Formula  Symmetry  System  Method  Computed band gap [eV]
CdAg2SiSeTe3  Cm  Cm-type order, 50% pairs of dissimilar atoms  PBE0-1/3  2.29